Hf adatom on free-standing O-doped 1H-MoTe2 monolayer (one upper-face Te replaced by O) by r²SCAN+rVV10 (remark: not checked against measurements; the top is a crossing of two electronic states; the atom pulls one of the sheet's from its place; from below, a trap on the path costs more to leave; assumes that the spin changes freely) -> penetration barrier from above, relative to the landing site 4.10 eV, out-of-plane diffusion barrier across the sheet from the bottom side, from the landing site 0.28 eV
single Pb atom on freestanding 1H-MoS2 monolayer with two adjacent S column vacancies (four S atoms missing) by r²SCAN+rVV10 (remark: not checked against measurements) -> through-plane migration barrier across the sheet from the landing site 3.41 eV